Simulation summary

formula; symmetry; system; theory; remark; result
Ta4Ir; I4/m; (100) surface, 10.7 Å film; DFT (PBEsol); -; D(E) averaged from about 0.2 eV below to about 0.2 eV above EF 0.933 states/eV per atom
Sr2Ca2SbBiO; I4mm; -; r²SCAN+rVV10; -; hole effective mass mh* harmonically averaged over directions 0.270 m₀
211 MAX phase V2AlC; -; -; rVV10; -; D(E) averaged from about 0.4 eV below to about 0.4 eV above EF 0.560 states/eV per atom
TaNb2C3; C2/m; -; r²SCAN+rVV10; -; D(E) averaged from about 0.4 eV below to about 0.4 eV above EF 0.324 states/eV per atom
Ru4CuAl5; P4/mmm; (110) surface, 8.5 Å film; DFT (PBEsol); -; surface energy per unit area 2.28 J/m2
Sc2Bi3SbTe9; Cm; -; MACE-MPA-0+D3(BJ) (machine-learned potential); -; B0 31 GPa
L12 TiPd3; Pm-3m; As substituting for Pd, 1 in 24; PET-OMat-S (machine-learned potential); -; energy of substitution 1.27 eV
Ta6W5Ru; Immm; (001) surface, 20.3 Å film; hybrid DFT (HSE06); -; work function φ 4.90 eV
SrPdNiZn; R3m; -; DFT-LDA; doubtful: it includes the strain energy of another functional's geometry; heat of formation -0.32 eV/atom
Mg5Ta3N8; R-3m; neutral Mg vacancy (site 1 of 3), 32-atom cell, from the pure elements; DFT (PBEsol); -; formation enthalpy 3.81 eV
Ca4Ag2Ga; R-3m; (0001) surface, 8.3 Å film; HISS; -; D(E) averaged from about 0.2 eV below to about 0.2 eV above EF 0.583 states/eV per atom
CaTaGe; P4/nmm; (101) surface, 14.3 Å film; r²SCAN+SOC; doubtful: it includes the strain energy of another functional's geometry; surface energy per unit area 1.73 J/m2